* β-Si3N4(0001) surface with 6.0 NH2 and 6.0 NH groups per nm², surface N atom (bonded to H and Si, and to Si of the adsorbate; donating an H bond to N; level with the adsorbate-free surface's top heavy atom) beside the adsorbed product of the step N-SiH2I* + NH3 → N-SiH2(NH2)* + HI (earlier: SiH2I2 binds at N-H and loses I as HI), coverage 0.67 × 10¹⁴ cm⁻²: HSE06 ΔSCF on r2SCAN+rVV10 geometries (remark: its lab check passed, but had no case like this; the product may have lower forms) BE(N 1s) relative to E_vac of the surface prior to adsorption (single-line experimental calibration) 401.49 eV, EB(N 1s) − EB(substrate N 1s) 1.05 eV
* wurtzite AlN, Al on the N site (Al_N), charge +3, spin 1/2, about C1 symmetry, nucleus: Al with 2 N at 2.00 to 2.08 Å and 4 Al at 2.31 to 2.61 Å, part of the defect and with the most spin: r2SCAN on HSE06 geometries (remark: this charge is never the stable one) quadrupole coupling constant CQ(²⁷Al) 15.8 MHz, local spin population from Voronoi analysis 0.350 electrons
* amorphous multicomponent oxide with In, Ga and Zn cations in a mole ratio of 1:2:1, O atom (bonded to 1 In, 2 Ga and 1 Zn at 1.85 to 2.19 Å), non-defective cell, melt-quench realization 2: r2SCAN with semicore states (remark: such values missed their lab check; a learned potential made the glass; the sign means little, as η is near 1) ¹⁷O quadrupole coupling constant (C_Q) 3.01 MHz
* fluorinated (-111) face of monoclinic-phase HfO2 carrying 18.3 fluorine atoms per square nanometer, N atom (bonded to 2 H and C, and to Hf of the surface; donating 2 H bonds to F) of intact adsorbed aniline, coverage 0.76 × 10¹⁴ cm⁻²: r2SCAN ΔSCF on r2SCAN+rVV10 geometries (remark: its lab check passed, but had no case like this; the surface is metastable, as it has a lower form; a bond of the surface opens) BE(N 1s) relative to E_vac of the surface prior to adsorption (single-line experimental calibration) 406.84 eV
* gas-phase reaction GaCl2(NiPr2) → GaHCl2 + iPrN=CMe2: transition-state theory on CCSD(T)//PBE0-D3(BJ) (remark: not checked against measurements) decadic logarithm of k∞ in s⁻¹ at a temperature of 200 °C -3.6, decadic logarithm of k∞ in s⁻¹ at a temperature of 300 °C -0.6, decadic logarithm of k∞ in s⁻¹ at a temperature of 400 °C 1.5
* monolayer MoS2 on a polar monolayer of α-In2Se3-type Al2Se3, 2×2 on √3×√3 cells, rotated by 30°, the polar layer strained to fit, the polar layer's dipole towards MoS2, which lies on its fourfold side: HSE06 on r2SCAN+rVV10 geometries (remark: not checked against measurements) valence band maximum relative to the vacuum above (at 0.29 of the way from Γ to K in the supercell's folded zone) -4.938 eV, fraction of the VBM state localized on layer 1 from the bottom 100 %, fraction of the VBM state localized on layer 2 from the bottom 0.00 %, conduction band minimum relative to the vacuum above (at K in the supercell's folded zone) -4.211 eV, contribution of layer 1 from the bottom to the conduction band minimum 0.00 %, contribution of layer 2 from the bottom to the conduction band minimum 100 %
* MoO(OH)(a) → MoO(a) + OH(a) on the molybdenum (110) surface: rev-vdW-DF2 (remark: this method missed its lab check) transition-state energy relative to the adsorbed reactant 0.50 eV
* ZrO2, polar orthorhombic Pca21 structure, O sublattice 1.56% vacant with no charge compensation, (111) film under 0% biaxial epitaxial strain, Zr32O63 cell: r²SCAN (remark: not checked against measurements) unit-cell edge length a 5.281 angstrom, b-axis lattice parameter 5.074 angstrom, unit-cell dimension along the c axis 5.090 angstrom
* the reaction Al(acac)* → Al* + acac* on Al-terminated RuAl(100), acac: acetylacetonate: RPBE//rev-vdW-DF2 transition-state energy relative to the adsorbed reactant 0.84 eV
* dissociative attachment process e + MoO2Cl(OH) → Cl + MoO2(OH)⁻ in the gas phase: CCSD(T)//ωB97X-D3(BJ) (remark: not checked against measurements; some of this molecule's thresholds have a large triples correction) Eth (thermochemical, 0 K) 2.29 eV
* reduced-density amorphous InGaZnO4 (ρ = 5.53 g cm⁻³), O atom (of a hydroxyl; neighbours In at 2.15 Å (which has 6 O), In at 2.19 Å (6 O), In at 2.48 Å (6 O); H at 0.964 Å; 0.96 Å from the defect) at interstitial H (charge +1; as a hydroxyl; nearest metals In at 2.6 Å, Zn at 2.7 Å, In at 2.8 Å, Ga at 3.0 Å and In at 3.1 Å): r²SCAN (remark: not checked against measurements; a learned potential made the glass; without the cell's charged background, about 0.2 eV higher per unit of positive charge; with the core hole its sign may differ) O 1s binding energy shift in the initial-state approximation, relative to the O mean in the pristine film 0.82 eV, defect-induced initial-state shift in the O 1s binding energy of the same atom 1.59 eV
* the gas-phase dissociation HfCl(OEt)⁻ → HfCl + OEt⁻: ωB97M-V//ωB97X-D3(BJ) (remark: not checked against measurements) dissociation energy at 0 K 4.42 eV
* amorphous WO3 with an OH density of 4.1 nm⁻², as a model of native W oxide, reaction RuCpEt(CO)2 → Ru(C5H5)Et(CO)* + CO (RuCpEt(CO)2 = dicarbonyl(cyclopentadienyl)(ethyl)ruthenium), in-plane cell area 1.46 nm², pressure of the gas 10 Pa: transition-state theory on optB88-vdW//r2SCAN+rVV10 (remark: r2SCAN+rVV10 missed its lab check on sticking probabilities; may be too low, as electrons probably enter the slab's coarsely sampled conduction band; one patch of a glass that a learned potential made; with estimated vibrations) log10 of the forward rate constant from the adsorbed state (s⁻¹) at 250 °C -4.5
* O at the (11-23)[1-100] symmetric tilt grain boundary of hcp Ru, solute coverage of one atom per 0.83 nm²: r²SCAN (remark: only its sign was checked against measurements; the host has moments that may be an artifact) Rice-Wang ΔW_sep per solute, no solute migration to a better surface site after cleavage (< 0 embrittling) -2.54 eV, solute-induced change in work of separation, without solute migration to a more stable surface site -0.49 J m-2
* PtAl [P213], free-standing 1.22 nm thick (100) film, 10 atomic layers, both faces Al/Pt-terminated and cut 0.92 Å above the next Al/Pt layer, 300 K, current along the more conductive in-plane <100> axis: r²SCAN (remark: not checked against measurements) width-normalized ballistic conductance 5.00 G₀/nm, ballistic electrical conductance divided by cross-section area 0.318 ×10¹⁵ S/m², (G_bal/A)/(G_bal/A)_bulk 1.57, electrical conductivity normalized to the bulk value for the same constant relaxation time 1.48
* an N dangling bond (backed by three Ga) near the interface of Al2SiO5 on GaN(0001), 1.1 Å into the GaN from interface 2, the N face, (000-1), of GaN against Al2SiO5, total charge 0, reaction: N• + H2 → N-H + H: LC-ωPBE (remark: one path at one site in one model; the start was held apart, and is no minimum; the released atom ends up bonded, not free; not checked against measurements) reaction energy ΔEr (EFS − EIS) -1.01 eV
* GaMe3 adsorbed on Si0.5Ge0.5(100)-(2×1), with one H on each dimer atom, coverage 0.82 per nm², intact: rev-vdW-DF2//r2SCAN+rVV10 (remark: not checked against measurements; one random arrangement of the alloy; at best metastable, as a reacted form is lower in r2SCAN+rVV10) ΔE_ads (negative means binding) -0.45 eV
* clean W(110), reaction [C5H7O2]* + Ta(NMe2)5 → NMe2* + [C5H7O2]Ta(NMe2)4* (Ta(NMe2)5 = pentakis(dimethylamido)tantalum) at a full inhibitor layer of acetylacetone (enol) (bound by Hacac → C5H7O2* + ½ H2; 2.7 per nm²), in-plane cell area 1.48 nm², pressure of the gas 10 Pa: transition-state theory on rev-vdW-DF2//r2SCAN+rVV10 (remark: not checked against measurements; from a constrained structure, not a true saddle; with estimated vibrations) log10 of the forward rate constant from the adsorbed state (s⁻¹) at 250 °C -42.9
* amorphous multicomponent oxide with In, Ga and Zn cations in a mole ratio of 10:1:1, O atom (bonded to 3 In; 3.77 Å from the defect) at interstitial H (charge +1; as a hydroxyl; nearest metals Zn at 2.2 Å, In at 2.5 Å, In at 2.6 Å, In at 2.7 Å and In at 2.9 Å): HSE06 on r2SCAN geometries (remark: such values missed their lab check; a learned potential made the glass) ¹⁷O quadrupole coupling constant (C_Q) 2.44 MHz
* CrB-type VB [Cmcm], (100) top surface, current in that plane and perpendicular to [001], single crystal with fully diffuse surfaces: r2SCAN + a Boltzmann size-effect model (remark: not checked against measurements; its bulk resistivity comes from a calculation that missed its lab check) resistivity of a 5 nm wide square wire at 295 K 29.7 μΩ·cm, resistivity of a 10 nm wide square wire at 295 K 19.2 μΩ·cm, resistivity of a 20 nm wide square wire at 295 K 13.8 μΩ·cm
* Hf0.75Zr0.25O2 in the monoclinic P21/c phase, unstressed, disorder represented by a single Hf24Zr8O64 quasirandom cell: HSE mean static dielectric constant at fixed strain 17.5, smallest principal component of the clamped static dielectric tensor 14.7, intermediate principal component of the static permittivity tensor (clamped) 18.0, largest principal static dielectric constant at fixed strain 19.8
* Co–Kr pair (neutral atoms, isolated), lowest electronic state located, positive if the negative end points away from Kr: scalar-relativistic r2SCAN dipole moment at a separation of 1.2 Å -1.06 D, dipole moment at a separation of 1.3 Å -1.39 D, dipole moment at a separation of 1.4 Å -1.20 D, dipole moment at a separation of 1.5 Å -0.87 D, dipole moment at a separation of 1.6 Å -0.44 D, dipole moment at a separation of 1.8 Å 0.96 D
* alpha-Al2O3 [R-3c], F on O's site next to a vacancy of O, charge 0, spin 1/2, about C1 symmetry, nucleus: O with 4 Al at 1.85 to 1.97 Å, 3.37 Å from the atom with the most spin: r2SCAN on HSE06 geometries CQ(¹⁷O) 2.13 MHz, local spin population from Voronoi analysis 0.020 electrons
* adsorbed SF6 on bare Cu(111), associative (non-dissociative) adsorption at 1.14 nm⁻²: rev-vdW-DF2 (remark: the same calculation in r2SCAN+rVV10 missed its lab check; at best metastable, as a reacted form is lower in r2SCAN+rVV10) ΔE_ads (negative means binding) -0.18 eV